DFT results

## α-cristobalite SiO2(101) with 4.9 F per nm², then modified (O replaced by 2 F: 3.7 per nm²), recoil ejection of SiF3 from the surface, kick along the outward normal to the group SiF3 as a whole, which has 1 Si-O bond to the surface and whose Si lies 1.02 Å below the highest atom, 1.63 nm² cell at 0 K, one trajectory after a recoil of 10.96 eV, the departing fragment being the kicked atoms with any ligands that hung on them, less any that have broken away
r2SCAN molecular dynamics results
upward displacement of the departing fragment at t = 12.14 fs: 0.58 Å
upward displacement of the departing fragment at t = 23.99 fs: 1.05 Å
upward displacement of the departing fragment at t = 40.5 fs: 1.56 Å
upward displacement of the departing fragment at t = 67.09 fs: 2.01 Å
upward displacement of the departing fragment at t = 105.9 fs: 2.51 Å
upward displacement of the departing fragment at t = 144.9 fs: 3.01 Å

## m-HfO₂(-111) fluorinated to 18.3 F atoms/nm², recoil ejection of HfF from the surface, Hf at z_top − 2.72 Å (z_top = highest atom), HfF kicked as one unit along the outward normal with its shared ligands, bonded to the surface via 4 Hf-O, 3 Hf-F and 1 F-Hf, A = 1.31 nm², T = 0 K, 22.25 eV recoil, single trajectory, fragment = kicked atoms + ligands that went with them − any that came off
r2SCAN molecular dynamics results
remark: may be off, as the trajectory didn't conserve energy well
upward displacement of the departing fragment at t = 12.83 fs: 0.58 Å
upward displacement of the departing fragment at t = 23.25 fs: 1.02 Å
upward displacement of the departing fragment at t = 36.81 fs: 1.54 Å
upward displacement of the departing fragment at t = 50.22 fs: 2.02 Å
upward displacement of the departing fragment at t = 64.62 fs: 2.50 Å
upward displacement of the departing fragment at t = 79.71 fs: 3.02 Å

## rearranged form of fluorinated β-Ga2O3(010), with terminal F and bridging F, recoil ejection of GaF from the surface, Ga at z_top − 1.57 Å (z_top = highest atom), GaF kicked as one unit along the outward normal with its shared ligands, bonded to the surface via 2 Ga-O, 3 Ga-F and 1 F-Ga, A = 1.37 nm², T = 0 K, 14.49 eV recoil, single trajectory, fragment = kicked atoms + ligands that went with them − any that came off
r2SCAN molecular dynamics results
upward displacement of the departing fragment at t = 9.47 fs: 0.52 Å
upward displacement of the departing fragment at t = 20.1 fs: 1.04 Å
upward displacement of the departing fragment at t = 32.06 fs: 1.55 Å
upward displacement of the departing fragment at t = 44.54 fs: 2.02 Å
upward displacement of the departing fragment at t = 62.05 fs: 2.54 Å
upward displacement of the departing fragment at t = 83.26 fs: 3.01 Å

## reconstructed amorphous InGaZnO₄ with OH, plus 5.2 HCl per nm², recoil ejection of ZnCl from the surface, E_recoil = 4.243 eV applied to ZnCl as a whole along the outward surface normal, 1 Zn-O and 2 Zn-Cl surface bonds, Zn 1.47 Å below the topmost atom, 1.16 nm² cell, 0 K, single trajectory, desorbing fragment = kicked atoms and any ligands dragged along, minus those lost
r2SCAN molecular dynamics results
remark: a learned potential made the glass
upward displacement of the departing fragment at t = 19.3 fs: 0.53 Å
upward displacement of the departing fragment at t = 40.3 fs: 1.03 Å
upward displacement of the departing fragment at t = 65.8 fs: 1.50 Å
upward displacement of the departing fragment at t = 106.3 fs: 2.02 Å
upward displacement of the departing fragment at t = 154.3 fs: 2.51 Å
upward displacement of the departing fragment at t = 223.3 fs: 3.00 Å

## reconstructed bare monoclinic ZrO₂(001), recoil ejection of Zr from the surface, kick along the outward normal to the Zr atom, which has 5 Zr-O bonds to the surface and lies 0.92 Å below the highest atom, 1.07 nm² cell at 0 K, one trajectory after a recoil of 12.57 eV, the departing fragment being the kicked atoms with any ligands that hung on them, less any that have broken away
r2SCAN molecular dynamics results
remark: may be off, as the trajectory didn't conserve energy well
upward displacement of the departing fragment at t = 110.25 fs: 3.51 Å
upward displacement of the departing fragment at t = 140.15 fs: 4.05 Å
upward displacement of the departing fragment at t = 174.64 fs: 4.51 Å
upward displacement of the departing fragment at t = 220.82 fs: 5.02 Å